{"compound": "BeZnGe2As4", "space_group": "I-4, tetragonal", "system": "under uniaxial strain of -0.5% in the [110] direction", "method": "PBEsol", "lowest optical phonon at the zone centre (negative if imaginary) [cm⁻¹]": 80.63}
{"compound": "titanium molybdenum palladium germanide Ti2MoPd3Ge3", "space_group": "Amm2, orthorhombic", "method": "PBEsol", "lowest optical phonon at the zone centre (negative if imaginary) [cm⁻¹]": 98.53}
{"compound": "In3Al3Sb2As4", "space_group": "P3m1, trigonal", "method": "PBEsol", "lowest optical phonon at the zone centre (negative if imaginary) [cm⁻¹]": 28.64}
{"compound": "cesium potassium sodium arsenide CsKNaAs", "space_group": "P-3m1, trigonal", "method": "PBEsol", "lowest optical phonon at the zone centre (negative if imaginary) [cm⁻¹]": 41.18}
{"compound": "Ag2InAlS2Se2", "space_group": "C2", "method": "PBEsol", "lowest optical phonon at the zone centre (negative if imaginary) [cm⁻¹]": 16.64}
{"compound": "Mn2CoAl", "space_group": "F-43m", "system": "-0.5% uniaxial strain along [001]", "method": "MACE-MPA-0 (machine-learned potential)", "lowest optical phonon at the zone centre (negative if imaginary) [cm⁻¹]": 165.3}
{"compound": "potassium rubidium indium fluoride KRb2InF4", "space_group": "Pm, monoclinic", "method": "PBEsol", "lowest optical phonon at the zone centre (negative if imaginary) [cm⁻¹]": -140.4, "mean electronic relative permittivity": 2.749, "long-wavelength refractive index (mean over directions)": 1.658}
{"compound": "intermetallic Hf4AgGa", "space_group": "I422, tetragonal", "method": "PBEsol", "lowest optical phonon at the zone centre (negative if imaginary) [cm⁻¹]": 79.38, "resistivity from phonons at 300 K (in the basal plane) [μΩ cm]": 177.2, "resistivity from phonons at 300 K (along c) [μΩ cm]": 60.38, "electron-phonon coupling constant λ": 0.545, "electrons' mean free path at 300 K [nm]": 2.103}
{"compound": "intermetallic Pt3Cu2", "space_group": "R-3m, rhombohedral", "system": "at p = 16 GPa", "method": "r²SCAN", "lowest optical phonon at the zone centre (negative if imaginary) [cm⁻¹]": 52.28}
{"compound": "molybdenum aluminum boride MoAlB4", "space_group": "P6/mmm, hexagonal", "system": "-2.4% uniaxial deformation along [1-100], cell otherwise fixed", "method": "PBEsol", "lowest optical phonon at the zone centre (negative if imaginary) [cm⁻¹]": 142.1}
{"compound": "Heusler MnCo2Si", "method": "r²SCAN", "lowest optical phonon at the zone centre (negative if imaginary) [cm⁻¹]": 274.4}
{"compound": "InGa6As5Sb2", "space_group": "Imm2, orthorhombic", "system": "under biaxial strain of -2% in the (001) plane", "method": "r²SCAN", "lowest optical phonon at the zone centre (negative if imaginary) [cm⁻¹]": 31.96}
{"compound": "intermetallic GdRu2", "space_group": "Fd-3m, cubic", "system": "at the lattice parameters of GdFe2", "method": "MACE-MPA-0 (machine-learned potential)", "lowest optical phonon at the zone centre (negative if imaginary) [cm⁻¹]": 102.3}
{"compound": "C11b Cr2Al", "system": "under uniaxial strain of -2% in the [100] direction", "method": "LDA", "lowest optical phonon at the zone centre (negative if imaginary) [cm⁻¹]": 234.9}
{"compound": "Ga2Al2N3P", "space_group": "Cm", "method": "r²SCAN", "lowest optical phonon at the zone centre (negative if imaginary) [cm⁻¹]": 137.8}
{"compound": "La2S3", "space_group": "P-3m1", "method": "r²SCAN", "lowest optical phonon at the zone centre (negative if imaginary) [cm⁻¹]": 77.32, "mean electronic relative permittivity": 6.207, "long-wavelength refractive index (mean over directions)": 2.491, "birefringence (extraordinary less ordinary index)": -0.038, "experiment": "La2S3 (γ, Th3P4-defect structure, I-43d): electronic permittivity = 7, refractive index = 2.8 (at 550 nm)"}
{"compound": "yttrium titanium oxide YTiO", "space_group": "P4/nmm, tetragonal", "method": "HSE06", "lowest optical phonon at the zone centre (negative if imaginary) [cm⁻¹]": 104.3}
{"compound": "intermetallic BaPdCuGa", "space_group": "R3m, rhombohedral", "method": "PET-OMAD-S (machine-learned potential)", "lowest optical phonon at the zone centre (negative if imaginary) [cm⁻¹]": 48.06}
{"compound": "B2NP", "space_group": "P-4m2, tetragonal", "method": "PET-OMAD-S (machine-learned potential)", "lowest optical phonon at the zone centre (negative if imaginary) [cm⁻¹]": 276.0, "mean lattice thermal conductivity at 300 K [W/(m K)]": 89.20, "lattice thermal conductivity across the c axis at 300 K [W/(m K)]": 92.16, "lattice thermal conductivity along the c axis at 300 K [W/(m K)]": 83.28, "mean lattice thermal conductivity at 300 K with a single isotope of each element [W/(m K)]": 94.67}
{"compound": "magnesium mercury telluride MgHgTe2", "space_group": "P-4m2, tetragonal", "system": "(001) biaxial strain, ε∥ = +1%, ε⊥ = 0", "method": "BLYP", "lowest optical phonon at the zone centre (negative if imaginary) [cm⁻¹]": 35.76}
{"compound": "aluminum tungsten oxide Al6WO12", "space_group": "R-3, rhombohedral", "method": "MACE-MPA-0 (machine-learned potential)", "lowest optical phonon at the zone centre (negative if imaginary) [cm⁻¹]": 188.4}
{"compound": "aluminum niobium oxide AlNbO4", "space_group": "F-43m, cubic", "method": "r2SCAN+D3(BJ)-ATM", "lowest optical phonon at the zone centre (negative if imaginary) [cm⁻¹]": 29.19, "mean electronic relative permittivity": 2.224, "long-wavelength refractive index (mean over directions)": 1.491, "birefringence (extraordinary less ordinary index)": 0.000}
{"compound": "Ag2ZnSiO4", "space_group": "Pc, monoclinic", "system": "under uniaxial strain of +0.5% in the [001] direction", "method": "PET-MAD-S 1.6 (machine-learned potential)", "lowest optical phonon at the zone centre (negative if imaginary) [cm⁻¹]": 41.91}
{"compound": "InSiTe3", "space_group": "P-31m, trigonal", "system": "(0001) biaxial strain, ε∥ = +2.4%, ε⊥ = 0", "method": "r2SCAN+D3(BJ)", "lowest optical phonon at the zone centre (negative if imaginary) [cm⁻¹]": 37.21}
{"compound": "NbIrGe", "space_group": "P-6m2", "method": "vdW-DF-cx", "lowest optical phonon at the zone centre (negative if imaginary) [cm⁻¹]": 103.6}
{"compound": "RbLiSO4", "space_group": "F-43m, cubic", "method": "MACE-MPA-0 (machine-learned potential)", "lowest optical phonon at the zone centre (negative if imaginary) [cm⁻¹]": -79.80}
{"compound": "H3BOF4", "space_group": "P-1", "system": "at 6 GPa", "method": "r2SCAN+D3(BJ)", "lowest optical phonon at the zone centre (negative if imaginary) [cm⁻¹]": 108.6}
{"compound": "cadmium scandium oxide Cd2Sc2O5", "space_group": "R3m, rhombohedral", "method": "PBEsol", "lowest optical phonon at the zone centre (negative if imaginary) [cm⁻¹]": 41.33}
{"compound": "CdZn3S2Te2", "space_group": "R3m, rhombohedral", "method": "r²SCAN", "lowest optical phonon at the zone centre (negative if imaginary) [cm⁻¹]": 26.82, "lattice thermal conductivity across the c axis at 300 K [W/(m K)]": 3.322, "mean lattice thermal conductivity at 300 K with a single isotope of each element [W/(m K)]": 2.975}
{"compound": "intermetallic Fe2Co", "space_group": "P-3m1, trigonal", "system": "under biaxial strain of +1.5% in the (0001) plane", "method": "EAM (force field)", "lowest optical phonon at the zone centre (negative if imaginary) [cm⁻¹]": 137.6}
{"compound": "Sn2S3Se", "space_group": "P-1, triclinic", "system": "under biaxial strain of -0.8% in the (100) plane", "method": "CHGNet 0.3.0+D3(BJ) (machine-learned potential)", "lowest optical phonon at the zone centre (negative if imaginary) [cm⁻¹]": 40.62}
{"compound": "intermetallic AgAl4", "space_group": "R-3m, rhombohedral", "system": "+2% uniaxial deformation along [11-20], cell otherwise fixed", "method": "PBEsol", "lowest optical phonon at the zone centre (negative if imaginary) [cm⁻¹]": 73.32}